formula; space group; system; theory; remark; result
CsPt2Se3; R-3m, #166; (10-10) biaxial strain, ε = -1%; PET-OMat-S (machine-learned potential); -; "total energy per atom referenced to zero strain 0.857 meV per atom; mean in-plane normal stress in the tension-positive convention -0.471 GPa"
α-lithium aluminate; R-3m, #166; under uniaxial strain of -1% in the [0001] direction; GGA-PBE; -; "total energy per atom referenced to zero strain 0.787 meV per atom; stress along the uniaxial loading direction (positive for tension) -2.539 GPa"
In3GaP4; P-4m2, #115; +1.6% biaxial strain in (001), no Poisson relaxation; MACE-MPA-0+D3(BJ) (machine-learned potential); -; "total energy per atom referenced to zero strain 6.073 meV per atom; mean in-plane normal stress in the tension-positive convention 2.382 GPa"
Ru2PtNiGe4; Pm, #6; under uniaxial strain of +1% in the [100] direction; MACE-MPA-0 (machine-learned potential); -; "total energy per atom referenced to zero strain 0.516 meV per atom; stress along the uniaxial loading direction (positive for tension) 1.077 GPa"
Ba2ZrTiO6; Fm-3m; +1% biaxial strain in the (001) plane; rigid-ion Morse (force field); -; "total energy per atom referenced to zero strain 2.231 meV per atom; mean in-plane normal stress in the tension-positive convention 2.560 GPa"
β-TaNO; P21/c; -3.6% uniaxial strain along [001]; CHGNet 0.3.0 (machine-learned potential); -; "total energy per atom referenced to zero strain 9.022 meV per atom; stress along the uniaxial loading direction (positive for tension) -6.692 GPa"
InGaO3; R-3, #148; [1-100], [11-20] shear strain component = +2.25%; PET-OMAD-S (machine-learned potential); -; "total energy per atom referenced to zero strain 1.453 meV per atom; τ_shear 1.842 GPa"
matlockite (PbFCl); P4/nmm, #129; under uniaxial strain of -1.5% in the [001] direction; GGA-PBEsol; -; "total energy per atom referenced to zero strain 0.594 meV per atom; stress along the uniaxial loading direction (positive for tension) -0.624 GPa"
MgVPCl; P4/mmm, #123; (001) biaxial strain, ε = -2.25%; GGA-PBE; -; "total energy per atom referenced to zero strain 9.425 meV per atom; mean in-plane normal stress in the tension-positive convention -4.177 GPa"
BiSbSeTe2; -; two-dimensional structure, in-plane strain: +4%, biaxial; PET-MAD-S 1.6 (machine-learned potential); -; "total energy per atom referenced to zero strain 19.86 meV per atom; mean in-plane 2D stress (positive = tensile) 2.329 N/m"
SnSi5; P3m1, #156; +1% biaxial strain in (0001), no Poisson relaxation; PET-MAD-S 1.6 (machine-learned potential); -; "total energy per atom referenced to zero strain 2.512 meV per atom; mean in-plane normal stress in the tension-positive convention 1.765 GPa"
Cd4Zn4STe7; Cm, #8; (100) biaxial strain, ε = +2%; Stillinger-Weber (force field); -; "total energy per atom referenced to zero strain 5.994 meV per atom; mean in-plane normal stress in the tension-positive convention 1.603 GPa"
GeSi3; P2/m, #10; (001) biaxial strain, ε = +0.8%; GGA-PBEsol; -; "total energy per atom referenced to zero strain 1.508 meV per atom; mean in-plane normal stress in the tension-positive convention 1.512 GPa"
cubic rubidium cadmium fluoride; -; [001], [110] shear strain component = +1.5%; PBE+SOC; -; "total energy per atom referenced to zero strain 0.269 meV per atom; τ_shear 0.294 GPa"
Be2YN2Cl; P-6m2, #187; (0001) biaxial strain, ε = +0.8%; PET-OMat-S (machine-learned potential); -; "total energy per atom referenced to zero strain 1.507 meV per atom; mean in-plane normal stress in the tension-positive convention 2.539 GPa"
Al4PAs3; Pmm2; +3% biaxial strain in the (001) plane; CHGNet 0.3.0 (machine-learned potential); -; "total energy per atom referenced to zero strain 4.122 meV per atom; mean in-plane normal stress in the tension-positive convention 0.993 GPa"
SiGe; P-6m2; +1.6% uniaxial strain along [11-20]; GFN1-xTB (tight binding); -; "total energy per atom referenced to zero strain 1.944 meV per atom; stress along the uniaxial loading direction (positive for tension) 1.546 GPa"
NiWMo2; Cmm2, #35; under uniaxial strain of -1.6% in the [100] direction; EAM (force field); -; "total energy per atom referenced to zero strain 3.459 meV per atom; stress along the uniaxial loading direction (positive for tension) -4.570 GPa"
Co15Al4; P4/mmm, #123; (001) biaxial strain, ε = -1%; MEAM (force field); -; "total energy per atom referenced to zero strain 2.174 meV per atom; mean in-plane normal stress in the tension-positive convention -2.965 GPa"
MgZnO2; P-6m2, #187; (10-10) biaxial strain, ε = -0.5%; rigid-ion Morse (force field); -; "total energy per atom referenced to zero strain 0.267 meV per atom; mean in-plane normal stress in the tension-positive convention -0.781 GPa"
Ba2TiSnO6; Pmm2, #25; +1% biaxial strain in (010), no Poisson relaxation; GGA-PBE; -; "total energy per atom referenced to zero strain 2.158 meV per atom; mean in-plane normal stress in the tension-positive convention 2.696 GPa"
Ni2CuAl3; P4mm, #99; under uniaxial strain of +0.8% in the [001] direction; MACE-MPA-0 (machine-learned potential); -; "total energy per atom referenced to zero strain 0.305 meV per atom; stress along the uniaxial loading direction (positive for tension) 0.960 GPa"
rhombohedral barium titanate; R3m, #160; (0001) biaxial strain, ε = +2.4%; PET-OMat-S+D3(BJ) (machine-learned potential); -; "total energy per atom referenced to zero strain 13.07 meV per atom; mean in-plane normal stress in the tension-positive convention 6.231 GPa"
RhCo; P-6m2, #187; +2% biaxial strain in (0001), no Poisson relaxation; PET-OMat-S (machine-learned potential); -; "total energy per atom referenced to zero strain 12.05 meV per atom; mean in-plane normal stress in the tension-positive convention 7.521 GPa"
antimony trisulfide (Sb2S3); R-3m, #166; -1.5% biaxial strain in (0001), no Poisson relaxation; r²SCAN0+D4; doubtful: it includes the strain energy of another functional's geometry; total energy per atom referenced to zero strain 6.244 meV per atom
PbSiS3; R3c, #161; under uniaxial strain of +2% in the [0001] direction; PET-OMat-S (machine-learned potential); -; "total energy per atom referenced to zero strain 0.443 meV per atom; stress along the uniaxial loading direction (positive for tension) 0.266 GPa"
WMoS3Se; P3m1, #156; (0001) biaxial strain, ε = -0.8%; PET-OMAD-S+D3(BJ) (machine-learned potential); -; "total energy per atom referenced to zero strain 1.962 meV per atom; mean in-plane normal stress in the tension-positive convention -2.396 GPa"
GST124 (GeSb2Te4); R3m, #160; [1-100], [11-20] shear strain component = +5.4%; DFT-LDA; -; "total energy per atom referenced to zero strain 8.777 meV per atom; τ_shear 1.653 GPa"
InGa3Al2N6; P3m1, #156; (11-20) biaxial strain, ε = +2%; PET-MAD-S 1.6 (machine-learned potential); -; "total energy per atom referenced to zero strain 10.75 meV per atom; mean in-plane normal stress in the tension-positive convention 7.254 GPa"
RuWO5; Amm2; +0.75% biaxial strain in the (010) plane; CHGNet 0.3.0 (machine-learned potential); -; "total energy per atom referenced to zero strain 1.502 meV per atom; mean in-plane normal stress in the tension-positive convention 2.253 GPa"
cubic cadmium fluoride; -; (001) biaxial strain, ε = -3.6%; WC; doubtful: it includes the strain energy of another functional's geometry; total energy per atom referenced to zero strain 21.39 meV per atom
Pd2Ni6Ge7Si; Pm, #6; (001) biaxial strain, ε = -0.5%; SevenNet-0 (machine-learned potential); -; "total energy per atom referenced to zero strain 0.255 meV per atom; mean in-plane normal stress in the tension-positive convention -0.578 GPa"